Simulation summary

| Crystal | System | Theory | Remark | Result |
|---|---|---|---|---|
| trivalent Si center back-bonded to two N atoms and one O atom near the Si(001)/Si₄O₅N₂ interface | 4.1 Å into the amorphous Si4O5N2 from interface 1, total charge 0, reaction: Si-H + HF → Si-F + H2 | DFT (r2SCAN) | one path at one site in one model; an end point may not be fully relaxed; more than one step, with one saddle converged; not checked against measurements | TS energy vs. isolated neutral passivated site + HF(g) 0.67 eV |
| a Si dangling bond (backed by two Si and one O) near the interface of SiO2 on Si(001) | 1.2 Å into the Si from interface 1, total charge 0, reaction: Si-H + HF → Si-F + H2 | RPBE | one path at one site in one model; not checked against measurements | TS energy vs. isolated neutral passivated site + HF(g) 1.44 eV; final-state energy relative to the isolated neutral passivated site and gas-phase HF -1.02 eV; reaction energy for infinitely separated reactants and products -1.11 eV |